Crystal & Symmetry & Case & Method & Result \\
\hline
BaMg₂Ag₄ & I4/mmm & - & SevenNet-0 (machine-learned potential) & elastic constant C44 13.37 GPa; ν_VRH 0.361; polycrystalline longitudinal elastic wave velocity v_l 3.224 km/s; transverse elastic wave velocity in the polycrystal 1.504 km/s; θ_D from the mean sound velocity 176.7 K \\
LiAg₂TaSe₄ & I4̄ & -1.5% axial strain in the [100] direction & HSE06 & mean atomic volume 26 A^3/atom \\